First-principles data

| compound | space group | expt. | functional | remark | result |
|---|---|---|---|---|---|
| orthorhombic Cd5SeTe4 | Imm2, no. 44 | - | vdW-DF-cx | - | formation energy per atom -0.37 eV atom⁻¹ |
| BeCu2SnS4 | I-4 | - | r²SCAN-L | - | mean atomic volume 18.4 Å^3/atom |
| cubic Mg-Ti-Fe compound MgTiFe4 | F-43m, no. 216 | - | SCAN | doubtful: it includes the strain energy of another functional's geometry | formation energy per atom -0.09 eV atom⁻¹ |
| L12 PtNi3 | - | - | rev-vdW-DF2 | - | average DOS within approximately ±0.4 eV of the Fermi level 1.555 states/eV per atom; electron spin polarization in an energy window around EF -49.57 %; largest on-site spin moment 0.682 μB |
| tetragonal Cr-Ir compound CrIr | P4/mmm, no. 123 | - | WC | - | average DOS within approximately ±0.4 eV of the Fermi level 1.084 states/eV per atom |
| FeSi | Pm-3m | - | PET-MAD-S 1.6 (machine-learned potential) | - | mean atomic volume 10.1 Å^3/atom |
| cubic In3BN4 | P-43m, no. 215 | - | HSE06 | - | formation energy per atom 0.09 eV atom⁻¹ |
| CrB-type NiB | - | band gap = 0 eV (metallic, no gap) | BEEF-vdW | - | calculated electronic band gap 0.00 eV |